Substitutional Nb on the Ti site (Nb_Ti) in TiMnTe4 [P-3m1] (1-in-4 replacement) was studied in DFT-LDA, where its density of states within about 0.4 eV of the Fermi level equals 0.707 states/eV per atom, its spin polarisation near the Fermi level equals -16.09 % and its largest spin moment on one atom equals 2.753 μB.